## Fe-Co-Ni compound FeCoNi2 in Pmm2, +2.4% biaxial strain in the (100) plane, other dimensions held
DFT-PBEsol results
average distance from each atom to its closest neighbor: 2.476 Å
shortest Ni–neighbor distance in the first coordination shell: 2.477 Å
maximum first-shell bond length around nickel: 2.554 Å